First-principles data

CuPtSc (space group I4mm); r²SCAN; density of states within about 0.2 eV of the Fermi level: 0.494 states/eV per atom; mean Fermi velocity: 4.649 10⁵ m/s